First-principles data

Calculations on SnGeSc2Sb2S8 (C222) (+4.5% biaxial strain in the (001) plane) with GGA-PBEsol yield a cell parameter a of 7.931 Å, a b-axis lattice constant of 11.19 Å, a c lattice constant of 7.335 Å, a density of 3.987 g/cc, an average nearest-neighbor distance of 2.611 Å and a shortest Ge–X distance (X in the first shell) of 2.613 Å.
With MACE-MPA-0 (machine-learned potential), we obtain for orthorhombic C2 Lu1 Ni1 (No. 38) a V/N of 12 A^3/atom.
Calculations on orthorhombic FeB4 (iron tetraboride) (No. 58) (external pressure of 5 GPa) with r2SCAN meta-GGA yield a mean density of states in a window of roughly ±0.2 eV centred on EF of 0.301 states/eV per atom.
Calculations on rhombohedral Br1 Cs2 F1 (No. 166) with GGA-PBE (remark: without LO-TO splitting) yield an ω_max(Γ) of 140 cm-1.